Crystal	System	Method	Energy change of the cation on relaxation from the neutral geometry [eV]
gaseous As(NH2)(OtBu)2	name: aminobis(tert-butoxy)arsine	ωB97M-V//ωB97X-D3(BJ)	-0.61